First-principles data

compound, space group, case, method, volume [Å³ per atom]
TaNb2VO10, Amm2, -, PET-OMat-S+D3(BJ) (machine-learned potential), 16.7
LaAuO2, R-3m, at a pressure of 10 GPa, revPBE+D3(BJ), 17.7